K2NiF4-type Ba2ZrO4 was studied in vdW-DF2 (remark: doubtful), where its electron effective mass equals 0.60 electron masses.

Within r²SCAN, monoclinic As1 Ga1 O4 (P21/c, #14) is found to have an electron effective mass of 0.28 electron masses.

monoclinic ordered LiSrAs0.75P0.25 (Pm, #6) (under an applied pressure of 3 GPa) was studied in r²SCAN, where its electron effective mass equals 0.50 electron masses.

orthorhombic O5 Sr1 V2 (Pmmn, #59) was studied in HSE, where its electron effective mass equals 1.70 electron masses.

Within PBEsol+D3, CO2-III (Cmce, #64) (under an applied pressure of 6 GPa) is found to have an electron effective mass of 1.18 electron masses.

monoclinic ordered In0.5Al1.5O3 (C2/m, #12) was studied in TPSS, where its electron effective mass equals 0.34 electron masses.

PbZn2O3 (Immm) (at 5 GPa) was studied in GGA-PBEsol, where its electron effective mass equals 0.93 electron masses.

α-cristobalite GeO2 (P41212) (+2.4% shear strain between [100] and [001]) was studied in HSE, where its electron effective mass equals 0.45 electron masses.

YCuSnS3 (P21/m) was studied in GGA-PBEsol (remark: doubtful), where its electron effective mass equals 0.53 electron masses.

orthorhombic K1 Nb1 O3 (Amm2, #38) (under an applied pressure of 7.5 GPa) was studied in TASK, where its electron effective mass equals 0.48 electron masses.

Within GLLB-SC, rhombohedral C1 Cd1 N2 (R-3m, #166) (-2.4% isotropic strain within the (0001) plane) is found to have an electron effective mass of 0.73 electron masses.

Zn2SnTe4 (I-42m) was studied in r²SCAN, where its electron effective mass equals 0.41 electron masses.

Within HSE, Mg2GeS4 (P-3m1) is found to have an electron effective mass of 0.28 electron masses.

triclinic C17H13F3O5S (P-1, #2) was studied in PBEsol+D3(BJ) (remark: doubtful), where its electron effective mass equals 6.17 electron masses.

monoclinic Al3 B1 In1 N5 (Cm, #8) was studied in HSE, where its electron effective mass equals 0.35 electron masses.

trigonal ordered Mg0.5Zn0.5Se0.875Te0.125 (P3m1, #156) was studied in LDA, where its electron effective mass equals 0.12 electron masses.

LiBi4Ta3O14 (C2/c) was studied in r²SCAN (remark: doubtful), where its electron effective mass equals 1.39 electron masses.

Within GGA-PBEsol, cubic perovskite TlMnF3 ([001] axis strained uniaxially by +2%) (remark: doubtful) is found to have an electron effective mass of 0.48 electron masses.

Within vdW-DF3-opt2, orthorhombic Ge2 O8 Si1 Ti1 (Pmmm, #47) is found to have an electron effective mass of 0.76 electron masses.

Within mBEEF, pyrite-type SiN2 (uniaxial [001] strain of +2.4%, laterally clamped) is found to have an electron effective mass of 0.61 electron masses.

Within r2SCAN+D3(BJ)-ATM+SOC, C12H10P2Te2 (P1) is found to have an electron effective mass of 2.52 electron masses.

Within GGA-PBEsol, tetragonal Li1 S2 Tl1 Zn1 (I-4m2, #119) is found to have an electron effective mass of 0.28 electron masses.

high-pressure clinoenstatite (MgSiO3) (C2/c, #15) was studied in r2SCAN+rVV10, where its electron effective mass equals 0.42 electron masses.

Within HSE06+D3, tetragonal As1 Ga1 O3 (P4mm, #99) is found to have an electron effective mass of 0.33 electron masses.

monoclinic C10H6B2F4N4 (C2/m, #12) was studied in rVV10, where its electron effective mass equals 3.50 electron masses.

Within GLLB-SC, orthorhombic Hf2 O8 Si1 Ti1 (Cmm2, #35) ((001) plane strained biaxially by -3%, remaining dimensions unchanged) (remark: doubtful) is found to have an electron effective mass of 2.31 electron masses.

Ca4HfZr3S12 (Pm) was studied in GGA-PBEsol, where its electron effective mass equals 0.50 electron masses.

Within LDA, triclinic C6H12O6Re2S2 (P-1, #2) (under an applied pressure of 8 GPa) is found to have an electron effective mass of 1.63 electron masses.

Within GGA-PBEsol, tetragonal Pb4 Se1 Te4 Zn1 (I4/mmm, #139) (remark: doubtful: the gap is so narrow that the bands may be inverted) is found to have an electron effective mass of 0.21 electron masses.

cubic Al1 N1 (Fm-3m, #225) (uniaxial [001] strain of +1.5%, laterally clamped) was studied in rVV10, where its electron effective mass equals 0.38 electron masses.

thortveitite-type Mg2As2O7 was studied in GGA-PBEsol, where its electron effective mass equals 0.40 electron masses.

cubic K2 O6 Po1 Zr1 (Fm-3m, #225) was studied in SCAN, where its electron effective mass equals 0.33 electron masses.